DFT results

compound; symmetry; case; functional; lattice parameter along the a axis [Å]; lattice parameter c [Å]; D_calc [g/cc]; mean nearest-neighbour (NN) spacing [Å]; minimum first-shell distance around Al [Å]; d_max from Al to its first coordination shell [Å]
AlBAs2; No. 160; at 20 GPa; r2SCAN; 3.482; 35.56; 5.007; 2.106; 2.253; 2.334